With DFT-HSE06, we obtain for Bi2LaLiCs2 [P42/nmc] a theoretical bandgap of 1.6 eV. With DFT-r2SCAN, we obtain for Li5ON [P63/mmc] a theoretical bandgap of 3.1 eV.